compound	case	theory	remark	result
P42/mnm SnO2 with [P_Sn] = 1.7×10²¹ cm⁻³ (6.25% of Sn sites)	neutral dopants arranged periodically, cell fixed to the undoped r2SCAN cell	r2SCAN	the same calculation in HSE06 missed its lab check	optical effective mass change with SOC relative to the value without SOC (undoped host, rigid bands, equal electron count) 0.0 %
3C polytype of SiC (F-43m) with aluminum substituting for 6.25% of the silicon at a dopant density of 3.0×10²¹ cm⁻³	neutral dopants arranged periodically, cell fixed to the undoped r2SCAN cell	r2SCAN	the same calculation in HSE06 missed its lab check	change in m_opt with SOC relative to without SOC (undoped host, RBA, matched hole density) 0.0 %
GaAs:S (F-43m, N_S = 6.9×10²⁰ cm⁻³, 3.12% of As sites)	neutral dopants arranged periodically, cell fixed to the undoped r2SCAN cell	r2SCAN	the same calculation in HSE06 missed its lab check	optical effective mass change with SOC relative to the value without SOC (undoped host, rigid bands, equal electron count) 0.0 %
Mg-doped GaN (P63mc, 1.39% of Ga sites substituted, 6.1×10²⁰ cm⁻³)	neutral dopants arranged periodically, cell fixed to the undoped r2SCAN cell	r2SCAN	the same calculation in HSE06 missed its lab check	change in m_opt with SOC relative to without SOC (undoped host, RBA, matched hole density) 0.0 %